First-principles data

Q: What does a mean-field microkinetic model on optB88-vdW//rev-vdW-DF2 (worse than guessing on published processes) give for Ru growth on Ru(0001) by thermal ALD, half-cycle A: RuF5, half-cycle B: CH3OH (doses: 10 Pa for 2 s then 100 Pa for 10 s, with 5 s purges) (remark: this model missed its lab check; no growth of Ru; that may be false, as this functional puts deposition too far uphill)?
A: The net areal density of Ru atoms added per cycle at 100 °C is 0.00 atoms/nm².